{"formula": "HfMo2O8", "sg": "P-3m1", "xc": "DFT-HSE06", "theoretical Eg [eV]": 4.8}
{"formula": "PdBr3F", "sg": "C2/m", "xc": "DFT-r2SCAN", "mean Bader atomic volume of palladium [Å3]": 16.5, "mean Bader atomic volume of bromine [Å3]": 28.5, "mean Bader atomic volume of fluorine [Å3]": 15.3}